We ran PET-MAD on a Hf4N5(001) slab (I4/m, #87) and found that its ΔE_ads of undissociated H2O (relaxed and computed with an ML potential) is -0.93 eV.